DFT results

With DFT-HSE06, we obtain for intermetallic MoAl₅ (R32, #155) a lowest Γ-point phonon frequency excluding acoustic modes (imaginary reported as negative) of 171.9 cm-1.

Calculations on Mg₂ZnGeO₄ (C2/m, #12) with DFT-PBEsol yield a lowest Γ-point phonon frequency excluding acoustic modes (imaginary reported as negative) of -77.47 cm-1, a strong-absorption edge at α = 10 × 10⁴ cm⁻¹ of 2.720 eV, a R at 589 nm of 20.39 %, a refractive index at 589 nm of 2.646, an extinction coefficient at 589 nm of 0.000 and a refractive index at 193 nm of 1.860.

Calculations on Li₃PSSe₃ (Cm, #8) with DFT-PBEsol yield a lowest Γ-point phonon frequency excluding acoustic modes (imaginary reported as negative) of 50.96 cm-1, an average electronic part of the relative permittivity of 5.199 and a polarization-averaged long-wavelength refractive index of 2.280.

With DFT-HSE06, we obtain for La2CoNiC (P4/mmm) a lowest Γ-point phonon frequency excluding acoustic modes (imaginary reported as negative) of -37.14 cm-1.